When a surface O atom (bonded to 3 Al; accepting an H bond from O; 2.9 Å below the adsorbate-free surface's top heavy atom) beside reacted SiHCl3 (split into Cl2H2OSi (with OH from the slab, with no bond to the surface) and Cl (on Al)) on amorphous Al2O3 with 7.2 OH groups/nm² (surface concentration Γ = 0.90 nm⁻²) is calculated with r2SCAN+rVV10 (remark: one small patch, and a learned potential made the glass; the surface is metastable, as it has a lower form; other products may be lower), the shortest O-Al bond distance is 1.78 Å, the largest bond length d(O–Al) is 1.94 Å and the length of the hydrogen bond accepted from oxygen, measured between H and the acceptor is 1.66 Å.